Calculated properties

Li2O in Fm-3m, (111) surface, 15.9 Å film by DFT (PBEsol) -> electron affinity (EA) 0.90 eV
K, (0001) thin film, roughly 8 Å in thickness, outermost K sites occupied by Rb by PBE+SOC -> vacuum work function 2.26 eV